Simulation summary

compound; system; functional; remark; result
α-cristobalite SiO₂(101) with a single-silanol density of 4.9 nm⁻²; "reaction O-SiMe2(OMe)* + H2O → O-SiMe2(OH)* + MeOH (co-reactant's ligand exchange; following O-H* + SiMe2(OMe)2 → O-SiMe2(OMe)* + MeOH; the grafted Si is bonded to one O of the surface), computational cell spanning 1.63 nm^2"; rev-vdW-DF2//r2SCAN+rVV10; not checked against measurements; "E(pre-reaction complex) − E(surface) − E(gas-phase reactant) -0.73 eV; E_rxn (non-interacting reactants to non-interacting products) 0.02 eV; reaction energy ΔEr before product desorption, referenced to the separated reactants -0.80 eV; ΔE_des (gaseous product) 0.82 eV"
Ge(111):H with one H per top Ge; "etch step I(g) → I (on its neighbour Ge), with the surface's Ge-Ge parted (the first reaction of I• near the Ge-Ge back bond of (*Ge)GeI3; once the site has reacted with 2 HI), in-plane supercell area: 1.25 nm2"; r2SCAN+rVV10; "not checked against measurements; without the halogen atom's spin-orbit coupling"; E_ads of the reactant prior to reaction (more negative = stronger binding) -0.68 eV
Br/Si(100)-(2×1) with Br-Si-Si-Br dimers; "etch step (*Si)2SiBr2 + HF(g) → (*Si)SiBr2F + *SiH (HF breaking the Si-Si back bond; once the site has reacted with 1 Br2), lateral cell size: 1.18 nm²"; HSE06-D3(BJ)//r2SCAN+rVV10; "not checked against measurements; includes the strain of a crowded layer; one ligand starts as a bridge to another atom"; "E_ads = E(surface + reactant) − E(surface) − E(reactant) -0.18 eV; reaction energy from separated reactants to product -0.53 eV; reaction energy from separated reactants to product at the most favorable site found -1.41 eV"